Computed values

Within DFT-r2SCAN, an O atom (bonded to 1 In, 1 Ga and 2 Zn; 3.93 Å from the defect) at interstitial H (charge -1; as a hydroxyl; nearest metals Ga at 2.4 Å, Ga at 2.5 Å, In at 2.6 Å, In at 2.7 Å and Zn at 3.2 Å) in amorphous InGaZnO_x (In/Ga/Zn molar ratio 3/1/2) (remark: not checked against measurements; a learned potential made the glass; it may ionize in a larger cell; metals trap two of the electrons, and in HSE06 such forms are almost never as stable as charge +1; without the cell's charged background, about 0.2 eV higher per unit of positive charge; with the core hole its sign may differ) is found to have an initial-state O 1s core-level shift (CLS) from the mean O binding energy in the defect-free film of -0.02 eV and an initial-state oxygen 1s core-electron binding energy minus that of the same atom without the defect of -0.13 eV.
SiH2(NEt2)2 adsorbed on Ge(100)-(2×1), with one OH and one H on each dimer, and every OH on the same side of the row (coverage 0.39 × 10¹⁴ cm⁻², molecular state) was studied in r2SCAN+rVV10 (remark: at best metastable, as a reacted form is lower in r2SCAN+rVV10), where its d_min(H···N) for O-H···N hydrogen bonds donated by the surface equals 1.80 Å, its largest change in d(Si–N) from the free to the adsorbed molecule equals 0.031 Å, its largest change in d(C–N) from the free to the adsorbed molecule equals 0.012 Å and its largest change in d(Si–H) from the free to the adsorbed molecule equals -0.010 Å.
Within DFT-HSE06, Cl on O's site in amorphous In-Ga-Zn oxide (In:Ga:Zn = 1:1:2) (remark: a learned potential made the glass; not checked against measurements; the sites that gave a value needn't be typical) is found to have a standard deviation over sites of the Fermi level, counted upwards from the conduction band minimum, at which the ion takes two electrons and parts into a neutral O vacancy and a distant ion (charge +1) of 0.24 eV.
Ag_In in InAlP2 (No. 115) was studied in DFT-r2SCAN (remark: this charge state isn't settled), where its Bader charge of the Ag atom in charge state +1 equals 0.21 e.
H grain-boundary diffusion in fcc Cu along the Σ5 (310)[001] symmetric tilt boundary was studied in DFT-r2SCAN (remark: this method missed its lab check), where its segregation energy relative to the most stable site in bulk Cu (negative = favourable) equals -0.23 eV.
an unsupported (110) nanosheet of 10 cation layers taken from cubic rock-salt ZnO (Fm-3m) (5 adsorbed H2O per face in a 2×2 cell (51 Å²)) was studied in one-shot HSE06 on r2SCAN+rVV10 orbitals and geometries (remark: this method missed its lab check; some molecules are loosely bound and turn easily; sensitive to the arrangement of H; the k-mesh can miss a band edge), where its ionisation potential from the bulk valence band maximum averaged over the two faces equals 6.30 eV.
Within DFT-HSE06, the (Hf_Si–Al_Si) defect complex in β-silicon nitride (charge 0, spin 1/2, about Cs symmetry, nucleus: N with 3 Si at 1.75 to 1.77 Å, 2.83 Å from the atom with the most spin, mean of 2 alike) is found to have a net p-electron spin within the atom's projector augmented-wave sphere of 0.076 electrons.
RhCl(CO)2* → RhCl(CO)* + CO* on Rh(211) precovered with 5.6 Al atoms/nm² (surface cell area 1.07 nm²) was studied in rev-vdW-DF2 (remark: this method missed its lab check on clean surfaces' barriers), where its saddle-point energy with respect to the gaseous reactant equals -4.25 eV and its transition-state energy relative to that on the clean surface, both referenced to the gas phase equals 0.09 eV.
a shorted capacitor of polar (Pca21) Hf0.5Zr0.5O2 (001) between Zr-ended ZrB2(0001) electrodes (8 cation planes thick, ordered alloy, AlB2-type ZrB2 strained to fit the film, abrupt single-domain model, polarization counted from cubic fluorite) was studied in LDA on r2SCAN+rVV10 geometries (remark: the same calculation in r2SCAN+rVV10 missed its lab check; includes any change in the interface's bonding), where its change in the interfacial barrier EC − EF on ferroelectric switching (P away from minus toward the electrode) equals 0.60 eV.
The ligand transfer F* + AlCl(CH3)2 → CH3* + AlFCl(CH3), which hands CH3 to a top In atom (originally bonded to 3 O and 3 F; already with 2 CH3 in place of as many F; already 2.7 Å from its original site) on fluorine-terminated bixbyite-type In2O3(111) with a F surface density of 3.4 nm⁻² (1.78 nm² surface cell) was studied in RPBE//r2SCAN+rVV10 (remark: r2SCAN+rVV10 missed its lab check on barriers; other bonds change too; the barrier may be largely the molecule's release from another site), where its ETS − E_products(ads) equals 1.22 eV.
rock-salt MgO with 2 Ti for Mg and 2 Mg vacancies in 16 formula units (lowest arrangement found, stress-free, space group C2/m, pseudocubic axes a ≤ b ≤ c) was studied in DFT-PBEsol (remark: the same calculation in PBEsol on the r2SCAN+rVV10 structure missed its lab check), where its aa component of the electronic dielectric tensor equals 3.71, its ε∞ along b equals 3.77 and its optical-frequency dielectric constant for E ∥ c equals 3.62.
sodium- and scandium-codoped wurtzite ZnO, with 8.33% and 8.33% of cation sites occupied, respectively (no applied stress, one SQS realization with cell contents Zn40Na4Sc4O48, uniformly poled (one domain)) was studied in DFT-r2SCAN (remark: the same calculation in r2SCAN+rVV10 missed its lab check), where its piezoelectric strain constant d33 equals 18.3 pm/V, its piezoelectric strain constant d31 equals -8.0 pm/V, its piezoelectric strain constant d15 equals -11.7 pm/V and its effective piezoelectric coefficient d33,f of a clamped film along c equals 8.46 pm/V.
Ba on Zr's site in monoclinic ZrO2 (P21/c) (net spin 1 μB at charge -1 and 0 μB at charge -2) was studied in DD-r2SCAN (remark: one charge is never the lowest (negative U)), where its generalized coordinate change ΔQ, charge states -1/-2 equals 4.03 amu^½ Å and its maximum displacement of any atom between the q = -1 and q = -2 geometries equals 0.32 Å.
Within rev-vdW-DF2, MoI4 adsorbed on (112)-oriented, Si-terminated tetragonal MoSi2 after prior adsorption of 8.1 Cl atoms/nm² (surface cell area 1.24 nm²) (remark: this method missed its lab check on clean surfaces; the surface itself rearranges; it may split as it lands; the layer has a lower arrangement that the search missed; may include a further rebuilding of the surface) is found to have an adsorption energy, with more negative values meaning stronger binding of -0.58 eV.
Within r2SCAN+rVV10, a Cl atom (bonded to B, and to Hf of the surface; Cl-B 1.97 Å, Cl-surface Hf 2.62 Å) of intact adsorbed BCl3 on am-HfO2 with a surface F concentration of 6.7 at./nm² (surface coverage 0.84 nm⁻²) (remark: one small patch, and a learned potential made the glass; the surface is metastable, as it has a lower form) is found to have a vertical distance above the highest heavy atom of the adsorbate-free surface of -1.0 Å.
WCl5 on clean GaAs(110) (coverage 0.74 × 10¹⁴ cm⁻², molecular state) was studied in r2SCAN+rVV10 (remark: this method missed its lab check), where its Ead (negative values indicate attraction to the surface) equals -1.75 eV.
SiI3* → SiI2* + I* on the Si-terminated Mo5Si3(110) surface was studied in harmonic transition-state theory on rev-vdW-DF2 (remark: this method missed its lab check on barriers; the barrier may be too low, as DFT didn't follow the whole path; the saddle is mainly another motion than the bond's breaking), where its decadic logarithm of the forward rate coefficient in s⁻¹ at 200 °C equals 12.3, its decadic logarithm of the forward rate coefficient in s⁻¹ at 300 °C equals 12.4, its decadic logarithm of the forward rate coefficient in s⁻¹ at 400 °C equals 12.4 and its common logarithm of the rate constant of the back reaction in s⁻¹ per site, at 300 °C and unit coverages equals 4.6.
solid C8H18S2Te (SMILES CC(C)(C)S[Te]SC(C)(C)C) (molecular crystal, space group C2/c, Z = 2 in the primitive cell) was studied in r2SCAN-D4//rev-vdW-DF2 (remark: the same calculation in rev-vdW-DF2 missed its lab check on differences between like compounds; melting and decomposition are ignored), where its log10 of the vapor pressure in Pa at 25 °C equals 1.5, its log10 of the vapor pressure in Pa at 50 °C equals 2.7, its log10 of the vapor pressure in Pa at 100 °C equals 4.5, its log10 of the vapor pressure in Pa at 150 °C equals 5.9 and its temperature at which the vapour pressure of the solid reaches 1 Torr equals 311 K.
Be on Si's site in diamond cubic Si (Fd-3m) (charge -1, spin 1/2, about Cs symmetry, nucleus: Si with 4 Si at 2.36 to 2.37 Å, 3.91 Å from the atom with the most spin) was studied in DD-PBE0 on HSE06 geometries (remark: probably depends on the cell's size), where its site spin magnetisation (Voronoi-cell integration) equals 0.022 electrons.
Cu(hfac)(cod) adsorbed on Al-terminated θ-CuAl2(001) precovered with 15.9 Al per nm² (1.83 nm² cell, cod: 1,5-cyclooctadiene, hfac: hexafluoroacetylacetonate) was studied in rev-vdW-DF2 (remark: the surface itself rearranges), where its Δφ on adsorption equals -0.25 eV and its highest harmonic wavenumber of the adsorbate equals 3097 cm^-1.
the surface reaction Mo(acetylacetonate)* + H* → Mo* + acetylacetone* on Mo(111) (Hacac: acetylacetone (enol), acac: acetylacetonate) was studied in harmonic transition-state theory on optB88-vdW//rev-vdW-DF2 (remark: the same calculation in rev-vdW-DF2 missed its lab check on barriers; the saddle is only one stage's, and another may be higher; DFT didn't follow the whole path), where its lg(kf/s⁻¹) at 200 °C, site-normalised, unit coverages equals -9.2, its lg(kf/s⁻¹) at 300 °C, site-normalised, unit coverages equals -5.2, its lg(kf/s⁻¹) at 400 °C, site-normalised, unit coverages equals -2.3 and its common logarithm of the rate constant of the back reaction in s⁻¹ per site, at 300 °C and unit coverages equals 4.4.
the reaction Al(CH3CH(CH2)CH3)(Me-amd)* → Al(Me-amd)* + CH3CH(CH2)CH3* on Al/Cu-terminated η2-CuAl(001) (axes b < c < a) (Me-amd: N,N'-dimethylacetamidinate) was studied in rev-vdW-DF2 (remark: a much lower path may exist), where its Al–C distance in the transition state, breaking bond equals 3.07 Å, its ν_imag of the transition state (magnitude, slab frozen) equals 42 cm^-1, its transition-state net Bader charge of the adsorbate equals 0.17 e and its E_ZPE(TS) − E_ZPE(IS) equals -0.05 eV.
Within r2SCAN-D4//ωB97X-D3(BJ) (ωB97X-V for some structures), the gas-phase oxidative addition Ru(PhEt) + H2S → RuH(PhEt)(SH) (PhEt: ethylbenzene) (remark: the same calculation in ωB97M-V missed its lab check on activation energies) is found to have a ΔH‡(298 K) relative to separated reactants on the triplet surface of -105.1 kJ mol⁻¹.
Within DFT-HSE06, the (O_i–Hf_Y) defect complex in cubic yttria (charge 0, spin 1/2, on the Y site with 6 O at a mean 2.28 Å, about C1 symmetry, nucleus: O with 1 Hf at 2.11 Å, 1 O at 2.16 Å and 3 Y at 2.29 to 2.52 Å, part of the defect and with the most spin) (remark: this charge is never the stable one) is found to have an isotropic part of the ¹⁷O hyperfine tensor of -54.2 MHz, a ¹⁷O anisotropic hfi parameter (A∥ − a)/2 of -94.9 MHz, a quadrupolar coupling constant χ of oxygen-17 of -10.7 MHz, a ηQ of 0.09, a site spin magnetisation (Voronoi-cell integration) of 0.602 electrons and an integrated s spin density inside the atomic PAW sphere of 0.011 electrons.